Q: What does optB86b-vdW give for the (001) surface of HfMoGe [Pnma] (4.1 Å film)?
A: The work function is 4.52 eV.

Task: estimate the r²SCAN+SOC result for PtAu$_3$(11$\bar{2}$0) surface [P$\bar{6}$m2] (thickness t = 8.4 Å).
Answer: work function 5.06 eV

Task: estimate the DFT (PBEsol) result for the (100) surface of SrMnIrP2 [I-4m2] (7.9 Å film).
Answer: work function 3.99 eV

Task: estimate the DFT (PBEsol) result for a (0001) film of Ti6Bi2N (about 14 Å thick (on the ordered crystal's own axes), with As for the outermost Bi).
Answer: work function 3.96 eV

Q: What does r2SCAN meta-GGA give for the (001) surface of LaPdIn2 [Cmcm] (11.2 Å film)?
A: The work function is 3.88 eV.

Q: What does MS0 give for MgCu$_5$(110) surface [C2/m] (thickness t = 10.0 Å)?
A: The work function is 4.42 eV.

Task: estimate the PBEsol+SOC result for the (100) surface of SrMoNiP2 [I-4m2] (3.9 Å film).
Answer: work function 4.14 eV

Q: What does DFT (PBEsol) give for V$_7$Cr(100) surface [I4/mmm] (thickness t = 8.3 Å)?
A: The work function is 4.86 eV.

Q: What does HSE06 hybrid DFT give for a (110) thin film of GdHg (approximately 13 Å thick)?
A: The work function is 3.46 eV.

Task: estimate the HSE06 hybrid DFT result for TaPt(110) surface [P4/mmm] (thickness t = 13.8 Å).
Answer: work function 4.53 eV

Q: What does vdW-DF3-opt1 give for a (010) thin film of La$_2$AgSi (ca. 9 Å thick, in the ordered crystal's own setting, outermost Ag sites occupied by Li)?
A: The work function is 3.04 eV.

Q: What does HISS give for Co$_4$Pt$_3$Ni(010) surface [Immm] (thickness t = 7.5 Å) (remark: doubtful: the cells may be in different spin or electronic states, so their differences needn't come from the stated change)?
A: The work function is 4.69 eV.

Q: What does DFT (PBEsol) give for Y$_3$Ni$_2$AuIn$_3$(10$\bar{1}$0) surface [P$\bar{6}$2m] (thickness t = 19.5 Å)?
A: The work function is 3.49 eV.

Task: estimate the v2-sregTM result for a 2D sheet of NbAsSe$_5$ [P2$_1$/m] (1 layer thick).
Answer: work function 4.77 eV

Task: estimate the HSEsol result for Nb$_2$W$_3$Mo$_4$(11$\bar{2}$0) surface [P$\bar{3}$m1] (thickness t = 8.9 Å).
Answer: work function 4.68 eV

Q: What does r2SCAN meta-GGA give for the (001) surface of Zr2VN2 [C2/m] (11.0 Å film)?
A: The work function is 3.72 eV.

Task: estimate the r2SCAN meta-GGA result for CaZn$_2$AlSi(100) surface [Imm2] (thickness t = 12.0 Å).
Answer: work function 3.98 eV

Q: What does DFT (PBEsol) give for TiRu$_2$Ni$_3$Al$_4$(110) surface [P4mm] (thickness t = 8.4 Å)?
A: The work function is 4.68 eV.

Q: What does DFT (PBEsol) give for Mo$_2$IrCo(110) surface [P4/mmm] (thickness t = 3.8 Å)?
A: The work function is 4.58 eV.

Q: What does HSE06 hybrid DFT give for Hf$_4$NbZn$_5$(101) surface [P4/mmm] (thickness t = 13.0 Å)?
A: The work function is 4.00 eV.

Q: What does TASK give for a (010) thin film of Au$_4$AgSn (~13 Å thick, indexed on the ordered crystal's axes)?
A: The work function is 4.52 eV.

Task: estimate the r²SCAN+SOC result for a 2D sheet of TaPtSe$_3$Te [Cm] (1 layer thick) (remark: doubtful).
Answer: work function 4.33 eV

Task: estimate the optPBE-vdW result for Pt$_3$Cu(11$\bar{2}$0) surface [R$\bar{3}$m] (thickness t = 5.4 Å).
Answer: work function 5.46 eV

Q: What does DFT (PBEsol) give for VPd$_2$Zn(110) surface [P4/mmm] (thickness t = 5.8 Å)?
A: The work function is 4.63 eV.